{"compound": "Pd3Zn8", "space_group": "C2/m", "method": "DFT (r2SCAN)", "palladium 4d occupation number per atom": 9.6, "DOS-weighted average of E − EF over occupied Pd 4d states [eV]": -3.50, "zinc 3d occupation number per atom": 10, "DOS-weighted average of E − EF over occupied Zn 3d states [eV]": -7.71}
{"compound": "C18H14N2O3", "space_group": "P-1", "method": "r2SCAN+rVV10", "nitrogen 2p occupation number per atom": 3.4, "N 2p-band center vs. VBM (occupied states) [eV]": -5.12}